Formula; Symmetry; Theory; Remark; Pb2HfTiO6–Sr2HfTiO6 mixing energy (P4mm endmembers as reference) [meV per atom]
orthorhombic SrPbHfTiO6; Pmm2; DFT (r2SCAN); doubtful: it includes the strain energy of another functional's geometry; 3.242